At the rev-vdW-DF2 level, a 6-atom Al cluster on monolayer 1T-HfS2 (lowest form found, unreacted with the surface) (remark: the same calculation in r2SCAN+rVV10 missed its lab check; a larger cell may hold a lower, longer shape) shows an energy gain per atom on clustering of isolated adatoms (positive if clustering is favourable) of -0.10 eV, an energy cost of splitting off one atom as an isolated adatom of 0.06 eV, a formation energy per atom relative to the bulk metal of 0.91 eV, a per-atom atomization energy of the supported cluster, to free atoms and the bare surface of 2.44 eV and an energy required to break up into separate 3- and 3-atom clusters on the surface of -0.06 eV.